Relaxed structures from a DFT study of interstitial O near the interface of orthorhombic Hf0.5Zr0.5O2(100) on amorphous Al2O3

They can include metastable forms and reference structures, such as a clean host or a free molecule. Learned potentials proposed many of the starting structures, and made any amorphous part.

A periodic cell (Al54Hf25O182Zr25, charge +1, net moment 1 μB), relaxed in HSE06:
286
Lattice="11.3069 0 0 0.0483 11.343 0 0 0 24.4208" pbc="T T T"
O 6.229 1.6 0.076
O 7.13 3.969 0.054
O 8.635 6.129 0.138
O 3.638 8.182 0.122
O 7.548 8.687 0.096
O 4.507 10.774 0.082
O 1.401 3.413 0.165
O 4.713 4.495 0.219
O 10.092 10.086 0.382
O 9.015 2.202 0.479
O 11.146 6.468 0.532
O 1.823 10.993 0.519
Zr 6.444 11.118 0.924
Zr 1.91 1.653 1.119
Zr 8.914 4.272 1.108
Zr 4.173 6.386 1.057
Zr 11.122 8.329 1.233
Hf 5.547 3.035 1.441
Hf 1.101 5.08 1.432
Hf 3.248 9.748 1.448
Hf 9.892 0.632 1.544
Hf 7.568 7.224 1.502
O 3.786 1.798 1.777
O 8.184 10.993 1.948
O 10.675 4.048 2.072
O 1.573 8.587 2.076
O 5.954 6.126 2.227
O 9.461 7.943 2.405
O 0.437 1.149 2.489
O 2.837 5.66 2.545
O 5.081 10.285 2.458
O 7.346 3.413 2.552
O 6.082 1.232 2.683
O 1.655 3.418 2.789
O 8.433 5.681 2.752
O 3.919 8.029 2.757
O 10.588 10.286 2.863
O 7.104 8.661 3.014
O 0.418 6.41 3.117
O 2.659 10.937 3.128
O 9.415 1.77 3.215
O 4.889 3.82 3.226
Zr 4.341 0.704 3.687
Zr 8.814 9.661 3.687
Zr 11.171 2.886 3.773
Zr 6.696 5.019 3.781
Zr 2.165 7.424 3.793
Hf 5.345 8.85 4.034
Hf 7.576 1.819 4.075
Hf 3.09 4.087 4.137
Hf 9.913 6.343 4.077
Hf 0.825 10.886 4.106
O 3.131 1.999 4.619
O 7.733 11.133 4.622
O 10.038 4.311 4.672
O 5.088 5.943 4.713
O 6.07 6.962 4.665
O 1.005 8.85 4.67
O 0.156 1.267 5.134
O 9.21 8.08 5.053
O 4.663 10.463 5.129
O 6.925 3.519 5.206
O 2.374 5.838 5.174
O 5.802 1.314 5.365
O 1.294 3.538 5.406
O 8.181 5.766 5.403
O 3.705 8.078 5.394
O 10.376 10.346 5.433
O 8.845 2.012 5.834
O 11.114 6.564 5.826
O 6.69 8.982 5.798
O 2.079 11.071 5.865
O 4.139 4.141 5.979
Zr 1.956 1.784 6.403
Zr 8.74 4.051 6.428
Zr 11 8.606 6.39
Zr 6.51 10.937 6.399
Zr 4.126 6.299 6.533
Hf 7.695 7.403 6.638
Hf 9.992 0.601 6.712
Hf 0.925 5.119 6.717
Hf 3.258 9.672 6.733
Hf 5.466 2.848 6.762
O 3.773 1.655 7.331
O 10.564 3.977 7.334
O 6.033 6.248 7.252
O 1.542 8.536 7.286
O 8.32 10.854 7.334
O 0.453 1.098 7.749
O 9.48 7.948 7.727
O 7.245 3.392 7.782
O 2.668 5.635 7.764
O 5.041 10.177 7.795
O 8.413 5.659 8.003
O 3.873 7.918 8.047
O 10.664 10.174 8.015
O 6.126 1.135 8.057
O 1.598 3.358 8.062
O 9.402 1.752 8.498
O 4.888 3.99 8.521
O 0.348 6.295 8.46
O 7.154 8.491 8.468
O 2.689 10.757 8.517
Zr 6.622 5.136 9.022
Zr 2.073 7.383 9.022
Zr 8.859 9.694 9.026
Zr 4.374 0.534 9.055
Zr 11.1 2.841 9.058
Hf 9.851 6.38 9.333
Hf 0.818 10.822 9.293
Hf 7.597 1.81 9.426
Hf 3.08 3.958 9.377
Hf 5.378 8.54 9.408
O 5.374 6.51 9.904
O 0.923 8.812 9.922
O 3.2 1.936 9.964
O 10.091 4.362 10.029
O 7.683 11.088 9.994
O 0.193 1.181 10.323
O 7.024 3.566 10.347
O 2.438 5.707 10.251
O 9.292 8.123 10.415
O 4.754 10.287 10.527
O 8.07 5.871 10.562
O 10.307 10.429 10.619
O 5.743 1.312 10.735
O 1.306 3.457 10.731
O 3.487 8.03 10.675
O 6.685 8.748 11.115
O 8.876 1.997 11.165
O 11.094 6.618 11.184
O 2.113 10.909 11.2
O 4.336 4.215 11.256
Zr 1.869 1.541 11.549
Zr 3.981 6.231 11.626
Zr 11.072 8.765 11.645
Zr 8.607 4.13 11.65
Zr 6.514 10.822 11.723
Hf 0.728 5.026 11.879
Hf 7.998 7.407 11.979
Hf 3.372 9.519 12.113
Hf 10.009 0.604 12.174
Hf 5.31 2.698 12.233
O 5.959 6.768 12.371
O 10.415 4.102 12.68
O 2.273 5.928 12.72
O 8.438 10.652 12.704
O 3.401 1.959 12.789
O 1.508 8.537 12.792
O 0.376 1.634 12.94
O 7.084 3.361 12.968
O 8.317 5.698 13.1
O 9.702 8.084 13.14
O 11.122 10.352 13.106
O 6.08 0.867 13.216
O 5.202 9.736 13.209
O 3.83 7.641 13.378
O 7.404 8.25 13.829
O 9.416 1.959 13.914
O 1.342 3.873 13.907
Al 5.621 7.917 13.876
O 2.876 10.428 13.902
Al 10.956 2.965 13.968
O 4.389 3.806 14.129
Al 2.088 7.154 14.055
Al 8.677 9.514 14.098
Al 2.867 2.907 14.2
Al 1.198 9.922 14.205
Al 7.92 2.738 14.372
O 0.305 6.379 14.493
O 5.915 6.101 14.639
Al 7.694 5.763 14.751
Al 10.196 7.376 14.768
Al 6.394 0.332 14.86
Al 4.189 9.966 15.049
Al 4.454 5.2 15.162
O 2.748 5.829 15.324
O 1.599 8.434 15.287
O 7.766 10.545 15.27
O 8.088 4.157 15.421
Al 0.955 4.959 15.409
O 10.043 9.074 15.398
O 6.993 1.818 15.493
O 5.239 8.52 15.505
O 2.303 2.128 15.569
O 10.795 3.864 15.601
O 0.776 10.988 15.637
O 8.922 6.625 15.731
O 5.053 11.332 15.818
Al 1.635 0.92 16.532
O 3.223 9.957 16.555
Al 11.012 9.989 16.596
Al 9.363 3.978 16.677
O 4.457 4.936 16.915
Al 6.107 8.161 17.012
Al 2.204 8.648 16.959
Al 8.199 10.307 16.97
Al 7.318 1.994 17.193
O 1.178 5.242 17.219
O 9.065 2.324 17.305
O 7.844 8.632 17.331
O 6.648 6.455 17.355
O 9.797 10.904 17.437
Al 2.93 5.675 17.482
Al 4.328 11.025 17.515
O 7.279 0.3 17.745
Al 8.557 6.891 17.674
O 0.44 1.366 17.776
O 3.099 7.394 17.765
O 0.711 9.181 17.808
O 2.783 0.667 17.864
O 6.427 3.231 17.881
Al 5.939 4.869 17.896
O 5.343 9.441 17.93
O 8.983 5.091 17.985
Al 10.078 1.181 18.263
O 10.333 7.161 18.256
Al 0.225 5.869 18.59
O 5.054 0.315 19.018
Al 1.631 1.1 19.188
O 3.119 5.357 19.294
Al 0.046 8.35 19.307
Al 6.887 0.13 19.462
O 1.225 7.017 19.477
Al 5.007 9.24 19.62
O 1.679 2.861 19.747
O 5.863 4.959 19.66
O 7.976 6.823 19.702
O 10.201 2.147 19.79
O 10.857 4.754 19.767
Al 3.064 7.26 19.763
O 3.229 9.214 19.843
Al 9.046 5.155 19.947
O 5.003 7.496 19.856
O 8.804 0.21 19.963
O 0.53 11.194 19.991
O 9.833 8.923 20.129
Al 3.056 3.897 20.247
O 4.452 2.849 20.338
O 8.116 3.725 20.31
Al 6.31 6.471 20.349
O 6.821 1.649 20.361
Al 0.091 3.228 20.417
O 6.429 10.038 20.355
O 2.753 0.557 20.519
Al 4.429 1.095 20.455
Al 6.275 3.397 20.471
Al 8.604 2.007 20.633
Al 10.251 10.606 20.661
Al 2.06 10.248 20.754
O 0.828 8.947 20.972
Al 8.912 7.717 21.133
O 9.33 6.017 21.548
O 3.045 7.183 21.811
O 2.519 4.311 21.939
O 5.003 0.308 21.964
O 7.751 8.722 22.031
O 0.226 2.776 22.122
O 6.424 6.269 22.084
Al 6.323 10.308 22.109
O 6.242 3.541 22.284
O 8.747 2.078 22.4
Al 0.285 8.122 22.412
O 2.791 10.101 22.422
O 10.287 10.578 22.412
O 0.481 6.365 22.455
O 5.308 8.898 22.55
Al 2.141 5.914 22.661
Al 3.607 8.56 22.812
Al 1.8 2.993 22.917
O 9.879 7.998 22.89
Al 3.646 0.146 23.11
Al 6.608 7.793 23.114
Al 10.068 6.026 23.279
O 2.736 1.609 23.391
Al 7.303 2.516 23.382
Al 10.201 2.48 23.412
Al 6.073 4.995 23.412
Al 8.856 9.585 23.405
O 7.435 10.874 23.388
O 10.053 4.244 23.758
O 0.82 8.947 23.837
Al 0.246 10.684 23.816
O 11.164 1.104 24.226
O 5.939 6.7 24.345
O 2.444 5.841 24.39

A periodic cell (Al54Hf25O182Zr25, charge -1, net moment 1 μB), relaxed in HSE06:
286
Lattice="11.3069 0 0 0.0483 11.343 0 0 0 24.4208" pbc="T T T"
O 6.198 1.601 0.076
O 7.108 3.973 0.055
O 3.613 8.175 0.114
O 7.55 8.654 0.095
O 4.48 10.769 0.081
O 1.381 3.395 0.161
O 4.693 4.499 0.205
O 8.627 6.101 0.188
O 10.069 10.069 0.384
O 8.946 2.185 0.467
O 11.131 6.463 0.501
O 1.802 10.995 0.505
Zr 6.399 11.132 0.949
Zr 1.906 1.644 1.129
Zr 4.142 6.386 1.052
Zr 8.851 4.254 1.176
Zr 11.09 8.308 1.235
Hf 5.542 3.054 1.447
Hf 1.071 5.073 1.418
Hf 9.856 0.624 1.544
Hf 7.541 7.209 1.522
Hf 3.239 9.741 1.46
O 3.775 1.815 1.776
O 8.141 10.981 1.948
O 10.648 4.048 2.062
O 1.53 8.623 2.057
O 5.903 6.177 2.237
O 9.44 7.924 2.423
O 0.41 1.149 2.479
O 2.793 5.661 2.52
O 5.075 10.251 2.458
O 7.292 3.424 2.55
O 6.052 1.239 2.692
O 3.854 8.032 2.732
O 1.631 3.418 2.776
O 8.33 5.676 2.815
O 10.511 10.306 2.858
O 0.376 6.418 3.073
O 7.087 8.586 3.075
O 2.641 10.956 3.113
O 9.4 1.798 3.188
O 4.848 3.946 3.165
Zr 4.348 0.664 3.711
Zr 8.771 9.672 3.727
Zr 11.162 2.903 3.781
Zr 2.111 7.443 3.785
Zr 6.5 5.15 3.909
Hf 7.573 1.861 4.066
Hf 3.064 4.103 4.125
Hf 9.872 6.383 4.069
Hf 5.324 8.72 4.091
Hf 0.774 10.88 4.074
O 3.173 2.023 4.598
O 10.027 4.35 4.642
O 0.875 8.824 4.589
O 7.698 11.148 4.62
O 5.505 6.744 4.697
O 0.156 1.291 5.116
O 2.441 5.852 5.113
O 9.212 8.114 5.075
O 4.702 10.448 5.124
O 7.008 3.553 5.158
O 5.808 1.378 5.377
O 1.33 3.565 5.401
O 8.1 5.854 5.381
O 3.557 8.194 5.377
O 10.342 10.379 5.433
O 4.597 4.484 5.657
O 8.868 2.03 5.811
O 11.111 6.567 5.806
O 6.657 8.931 5.797
O 1.936 10.963 5.804
Zr 1.957 1.697 6.375
Zr 8.774 4.114 6.389
Zr 4.249 6.442 6.39
Zr 11.028 8.633 6.388
Zr 6.475 10.965 6.401
Hf 9.988 0.622 6.734
Hf 5.567 2.995 6.719
Hf 0.952 5.129 6.738
Hf 7.775 7.461 6.698
Hf 3.264 9.773 6.792
O 3.622 0.741 7.159
O 3.561 2.754 7.227
O 10.544 3.988 7.302
O 6.105 6.338 7.255
O 1.542 8.552 7.263
O 8.285 10.873 7.327
O 2.769 5.638 7.652
O 0.498 1.096 7.764
O 7.323 3.438 7.753
O 9.545 7.985 7.751
O 5.163 10.125 7.878
O 6.046 1.243 8.045
O 8.487 5.711 7.979
O 3.914 7.948 7.995
O 10.642 10.215 8.035
O 1.44 3.521 8.152
O 0.398 6.319 8.443
O 9.402 1.749 8.486
O 5.025 4.129 8.502
O 7.223 8.49 8.489
O 2.692 10.508 8.685
Zr 6.688 5.214 9.01
Zr 2.143 7.389 8.993
Zr 4.382 0.465 9.097
Zr 11.08 2.862 9.09
Zr 8.849 9.717 9.074
Hf 3.143 3.954 9.225
Hf 9.912 6.418 9.347
Hf 0.812 10.785 9.331
Hf 7.593 1.859 9.406
Hf 5.414 8.566 9.407
O 3.178 1.907 9.843
O 5.427 6.555 9.851
O 0.904 8.768 9.929
O 10.109 4.393 10.019
O 7.708 11.179 9.974
O 2.507 5.702 10.175
O 0.19 1.18 10.34
O 7.073 3.604 10.335
O 9.315 8.124 10.424
O 8.109 5.893 10.559
O 4.766 10.312 10.563
O 10.318 10.424 10.64
O 5.75 1.346 10.738
O 1.349 3.452 10.75
O 3.534 8.048 10.667
O 6.806 8.905 11.027
O 8.915 2.028 11.158
O 4.388 4.207 11.211
O 11.139 6.611 11.184
O 2.112 10.915 11.242
Zr 1.892 1.562 11.521
Zr 4.114 6.245 11.602
Zr 8.645 4.161 11.654
Zr 11.066 8.741 11.656
Zr 6.545 10.863 11.718
Hf 0.817 5.04 11.859
Hf 7.881 7.415 11.966
Hf 3.4 9.518 12.129
Hf 10.042 0.618 12.165
Hf 5.34 2.737 12.222
O 5.909 6.831 12.346
O 10.476 4.123 12.658
O 2.358 5.926 12.707
O 8.458 10.683 12.713
O 3.429 1.975 12.754
O 1.509 8.528 12.801
O 0.413 1.637 12.94
O 7.116 3.378 12.964
O 8.33 5.703 13.106
O 9.682 8.079 13.138
O 11.122 10.348 13.122
O 6.121 0.903 13.227
O 5.216 9.779 13.215
O 3.82 7.695 13.437
O 7.399 8.25 13.841
O 9.447 1.975 13.904
Al 10.985 2.981 13.943
O 1.382 3.87 13.925
Al 5.633 7.799 13.889
O 2.882 10.427 13.915
Al 2.116 7.155 14.039
O 4.416 3.796 14.142
Al 8.689 9.503 14.078
Al 2.898 2.892 14.186
Al 1.209 9.906 14.194
Al 7.933 2.717 14.357
O 0.319 6.372 14.48
Al 7.689 5.735 14.745
Al 10.183 7.349 14.743
Al 6.414 0.315 14.848
O 5.94 6.072 14.799
Al 4.232 9.933 15.009
Al 4.48 5.172 15.199
O 1.591 8.418 15.294
O 7.796 10.54 15.271
O 8.103 4.132 15.413
Al 0.975 4.964 15.402
O 2.764 5.814 15.354
O 10.042 9.043 15.411
O 7.022 1.796 15.496
O 2.369 2.075 15.547
O 5.281 8.506 15.502
O 10.816 3.868 15.591
O 0.786 10.963 15.643
O 8.927 6.593 15.74
O 5.082 11.304 15.816
Al 1.675 0.884 16.506
O 3.255 9.921 16.533
Al 11.029 9.949 16.59
Al 9.378 3.986 16.652
Al 2.22 8.63 16.949
O 4.451 4.892 16.955
Al 6.132 8.14 17.003
Al 8.228 10.294 16.964
Al 7.343 1.982 17.189
O 1.174 5.224 17.226
O 9.093 2.323 17.273
O 7.867 8.621 17.337
O 6.657 6.454 17.436
O 9.831 10.895 17.446
Al 2.926 5.656 17.48
Al 4.352 10.988 17.496
O 0.486 1.379 17.747
Al 8.564 6.871 17.675
O 7.323 0.29 17.761
O 3.092 7.373 17.78
O 0.726 9.156 17.816
O 2.796 0.618 17.857
O 6.457 3.222 17.879
Al 5.946 4.854 17.91
O 5.357 9.409 17.938
O 8.998 5.071 17.989
Al 10.128 1.198 18.19
O 10.335 7.142 18.265
Al 0.217 5.842 18.597
O 5.068 0.305 18.996
Al 1.648 1.07 19.173
O 3.108 5.333 19.303
Al 0.049 8.326 19.312
Al 6.891 0.099 19.471
O 1.216 6.986 19.493
Al 4.999 9.203 19.62
O 5.865 4.931 19.677
O 7.987 6.797 19.725
O 10.186 2.085 19.764
O 1.67 2.826 19.752
O 10.851 4.715 19.772
Al 3.056 7.231 19.766
O 3.223 9.188 19.843
O 4.993 7.465 19.871
Al 9.043 5.128 19.96
O 0.529 11.175 19.982
O 8.75 0.151 20.054
O 9.836 8.892 20.141
O 4.443 2.829 20.341
O 8.124 3.687 20.309
Al 3.043 3.872 20.251
Al 6.313 6.451 20.349
Al 4.444 1.073 20.443
O 6.798 1.628 20.359
Al 0.071 3.178 20.407
O 6.398 10.017 20.364
O 2.765 0.529 20.503
Al 6.276 3.374 20.487
Al 8.589 1.956 20.636
Al 2.056 10.228 20.748
Al 10.242 10.584 20.665
O 0.827 8.928 20.974
Al 8.911 7.689 21.153
O 9.321 5.982 21.569
O 3.038 7.165 21.808
O 2.497 4.292 21.936
O 4.991 0.293 21.966
O 7.74 8.707 22.03
O 0.199 2.755 22.118
O 6.422 6.256 22.085
Al 6.31 10.294 22.117
O 6.244 3.525 22.291
O 8.735 2.061 22.398
O 0.465 6.354 22.442
Al 0.265 8.111 22.416
O 2.783 10.086 22.415
O 10.292 10.555 22.415
Al 2.122 5.9 22.65
O 5.297 8.883 22.559
Al 3.594 8.546 22.809
Al 1.773 2.978 22.915
O 9.859 7.977 22.892
Al 3.628 0.136 23.105
Al 6.6 7.779 23.12
Al 10.054 5.993 23.306
O 2.715 1.597 23.375
Al 7.313 2.505 23.413
Al 10.172 2.475 23.424
Al 6.053 4.986 23.411
Al 8.835 9.571 23.415
O 7.416 10.855 23.4
O 10.025 4.223 23.784
O 0.8 8.936 23.838
Al 0.23 10.673 23.828
O 11.118 1.095 24.232
O 5.922 6.688 24.341
O 2.417 5.83 24.375
